Computed values

LiAs in P21/c, #14 by r2SCAN with spin–orbit coupling (remark: The undoped crystal's own electrons and holes change the coefficient by 10 μV/K or more up to 10¹⁹ per cm³ at 900 K, and the second set's often at heavier doping and lower temperature too. Those values hang on the gap, and on giving electrons and holes the same relaxation time. r2SCAN usually makes a gap too narrow. HSE06 gives these bands a gap of 0.98 eV) → intrinsic carrier concentration at 600 K 8e+16 cm^-3, intrinsic carrier concentration at 900 K 1.6e+18 cm^-3
YSbSe3 in P21/m, #11 by r2SCAN with spin–orbit coupling (remark: The undoped crystal's own electrons and holes change the coefficient by 10 μV/K or more up to 10¹⁸ per cm³ at 900 K, and the second set's often at heavier doping and lower temperature too. Those values hang on the gap, and on giving electrons and holes the same relaxation time. r2SCAN usually makes a gap too narrow. HSE06 gives these bands a gap of 1.27 eV) → intrinsic carrier concentration at 600 K 4e+15 cm^-3, intrinsic carrier concentration at 900 K 2e+17 cm^-3